Simulation summary

| crystal | theory | remark | grain boundary energy [J/m²] |
|---|---|---|---|
| asymmetric 48.9° grain boundary (1 -4 0)/(-10 -2 7) (Σ51) in CsCl-type ScAl | GGA-PBEsol | not checked against measurements; a lower structure may exist; may depend on the cell's size | 0.78 |
| asymmetric 83° grain boundary (0 1 -3)/(-5 6 7) in D022 Al3Ti | GGA-PBEsol | not checked against measurements | 1.33 |
| the (11-24)[1-100] symmetric tilt grain boundary in hcp Ti | RPBE | the same calculation in r2SCAN missed its lab check; may depend on the cell's size; the boundary is a wide layer | 0.436 |
| Σ43 (335)[1-10] symmetric tilt grain boundary in CsCl-type RhAl | GGA-PBEsol | not checked against measurements | 1.420 |
| Σ67 (337)[1-10] symmetric tilt grain boundary in rock-salt HfN | RPBE | not checked against measurements; may depend on the cell's size | 1.682 |
| fcc Al Σ83(735)[11-2] STGB | RPBE | the same calculation in r2SCAN missed its lab check | 0.507 |
| asymmetric 52.2° grain boundary (5 -11 3)/(-5 -9 7) (Σ31) in fluorite NiSi2 | r²SCAN | not checked against measurements | 0.95 |
| the Σ83 (992)[1-10] symmetric tilt grain boundary in bcc Ta | GGA-PBEsol | the same calculation in r2SCAN missed its lab check; may depend on the cell's size | 1.256 |